Simulation summary

compound	system	method	remark	zero-point correction to the solution energy at the most stable site (from triplet S2 gas) [eV]
an extra S atom in amorphous Ti37Al27C36	mean over cells	DFT (r2SCAN)	not checked against measurements; a site's energy may be too low, if the glass itself settled; a cell of the glass isn't fully settled; a most stable site has a host atom moved to another place, and a lower one may have been missed; the glass itself settled at a site, which makes this unsure; a learned potential made the glass	0.03